First-principles data

layered hexagonal (held flat) AlN with Mg on 16.7% of the cation sites and Hf on 16.7% of the cation sites, clamped to the wurtzite phase's (0001) plane at 0% biaxial strain, one quasi-random Al32Mg8Hf8N48 cell / r2SCAN (remark: not checked against measurements) / energy relative to the wurtzite film: 262.9 meV per formula unit